First-principles data

Calculations on a Cl atom occupying a Te lattice site (Cl_Te) in cubic zinc telluride with r²SCAN+rVV10 with HSE06 band edges (remark: a further charge may be stable; this method missed its lab check) yield a maximum stable charge state, q_max of 1 e and a lower limit of the stable charge states of -1 e.

Calculations on the W–vacancy complex (W_In–V_In) in monoclinic IGZO [P2/m] (Ga and Zn ordered in rows, charge 0, on the In site with 6 O at 2.15 to 2.21 Å and the In site with 6 O at 2.17 to 2.23 Å, atom: W with 6 O at 1.83 to 2.17 Å, part of the defect) with HSE06 ΔSCF on r²SCAN geometries (remark: such values missed their lab check, which had only other elements) yield a W 4f BE shift referenced to the tungsten-on-gallium defect with charge +3 of -1.18 eV.

Calculations on the reaction Al(CH3)(Cp)* → Al(CH3)* + (Cp)* on Al-terminated θ-CuAl2(001) with harmonic transition-state theory on RPBE//rev-vdW-DF2 yield a common logarithm of the rate constant of the back reaction in s⁻¹ per site, at 300 °C and unit coverages of 7.7.

With DD-RSH-CAM, we obtain for Cl on P's site in zinc-blende BP [F-43m] a double donor level (+2/+1) above E_v of 0.74 eV, a double donor level (+2/+1) below E_c of 1.22 eV, a donor level (+1/0) above E_v of 1.39 eV and a donor level (+1/0) below E_c of 0.57 eV.

Calculations on the reaction Zn* + F* + SiI4(g) → ZnI* + SiFI3(g) at a top Zn atom (originally bonded to 4 F and 1 O) on fluorinated wurtzite ZnO(10-10), with 11.9 F per nm² (1.34 nm² cell) with HSE06-D3(BJ)//r²SCAN+rVV10 (remark: not checked against measurements; the surface is metastable, as it has a lower form) yield a reaction energy of the ligand's uptake of -1.49 eV.

With r²SCAN+rVV10, we obtain for a single Mo adatom on Ru(0001) under 1.5% of biaxial compression a nearest-neighbour distance to Ru at the saddle point for the most facile hop of 2.26 Å, a saddle-point height over the outermost atom of the clean surface, lowest-energy hopping path of 1.80 Å, a Bader charge at the transition state of the lowest-barrier hop of 0.51 e and an abs(m_s) of the adatom from Hirshfeld partitioning, saddle point of the lowest-barrier hop of 0.00 Bohr magnetons.

Calculations on adsorbed PH3 on bare Cu(100) (coverage 0.99 per nm², intact) with r²SCAN+rVV10 yield a shortest P-Cu bond length between adsorbate and surface of 2.22 Å and a largest change in P-H bond length on adsorption of -0.005 Å.

Calculations on the reaction HCl(g) → Cl(surface) + 1/2 H2(g) on Cl-covered Mo(110) at a coverage of 3.6 Cl atoms/nm², starting from the clean surface (0.84 nm² cell) with r²SCAN+rVV10 (remark: this method missed its lab check) yield an avg. reaction energy, zero to current coverage of -2.33 eV.

With RPBE on rescaled r²SCAN geometries, we obtain for the interstitial-interstitial C–H complex in cubic iridium [Fm-3m] (108-site supercell, 2.88 Å apart, sharing 2 host neighbours, C beside 6 Ir, H beside 6 Ir) (remark: not checked against measurements) an E_bind (> 0 attractive, < 0 repulsive) of -0.023 eV.

With r²SCAN + spin-orbit coupling, we obtain for Rh3Bi2S2 [C2/m] (r2SCAN structure, axes c < b < a) a Fermi velocity averaged over the Fermi surface of 3.09 ×10⁵ m/s.

With r²SCAN molecular dynamics, we obtain for one impact of a neutral 25 eV Ar atom on fluorinated monoclinic HfO2(-111) surface with 18.3 F atoms per nm² (incident along the normal, aimed at a point 0.1 Å from the highest atom, which is F, on a line that passes 0.08 Å from F 1.8 Å above the top and 0.69 Å from Hf at the top, slab at 0 K, depths below the host's highest atom, negative above it) (remark: one trajectory, not a mean) an instantaneous depth of the bombarding particle 1.2 fs into the trajectory of -5.00 Å, an instantaneous depth of the bombarding particle 7.1 fs into the trajectory of -4.35 Å, an instantaneous depth of the bombarding particle 13.1 fs into the trajectory of -3.70 Å, an instantaneous depth of the bombarding particle 19.9 fs into the trajectory of -3.07 Å, an instantaneous depth of the bombarding particle 21.6 fs into the trajectory of -2.96 Å and an instantaneous depth of the bombarding particle 55.3 fs into the trajectory of -2.87 Å.

Calculations on the reaction Si-O + HF → Si-F + H-O of one molecule with one Si-O bond in non-crystalline SiOₓ of composition x = 1.5 (Si44O66 cell) (at one 1.64 Å bond picked as typical, with the attacked Si bonded to 4 O, and the leaving O to 2 Si at an angle of 124° to the bond) with PBE0-D3(BJ) on r²SCAN+rVV10 geometries (remark: the glass is a bond-switching model) yield a calculated zone-centre energy gap of the cell prior to the molecule's arrival of 5.01 eV, a calculated band gap E_g of the simulation cell (Γ point, pre-reactive complex) of 4.97 eV and a calculated Γ-point band gap of the product supercell of 5.03 eV.